Simulation summary

| Compound | Space group | System | Functional | Result |
|---|---|---|---|---|
| Ru3Nb2Ti | P-3m1 | (11-20) surface, 4.4 Å slab | AM05 | E_vac − EF 3.95 eV |
| NiCs2Br5 | I4mm | (1 0 0) surface, 7.5 Å slab | HSE06 | calculated band-gap energy 1.24 eV |